Simulation summary

| Compound | Symmetry | Case | Method | Surface energy γ [J/m2] |
|---|---|---|---|---|
| Ta₃Tc (103) | No. 129 | - | DFT (r2SCAN) | 3.03 |
| Cd₅GeAs₂S₄ (001) | No. 115 | - | DFT (r2SCAN) | 0.56 |
| SrTe3O8 | P42/m | (110) surface | r2SCAN+rVV10 | 0.81 |
| La2Ga3AlN6 | P1 | (010) surface | DFT (r2SCAN) | 1.27 |
| Rh₆Sn₅Bi (0001) | No. 174 | a different cut | DFT (r2SCAN) | 1.03 |
| KLaCd2Te2S2 | P-3m1 | (01-13) surface | r2SCAN+rVV10 | 0.47 |
| AgCdAuGeTe4 | I-4 | (114) surface | DFT (r2SCAN) | 0.32 |
| Lu₃As₂Se (010) | No. 71 | - | DFT (r2SCAN) | 0.74 |